Computed values

compound, symmetry, functional, remark, highest phonon wavenumber at q = 0 (without LO–TO splitting) [cm⁻¹]
Al2AsSb, "Pmn21, #31", PET-OMAD-S (machine-learned potential), without LO-TO splitting, 346
Sr2CuGa, R3m, DFT (PBEsol), without LO-TO splitting, 183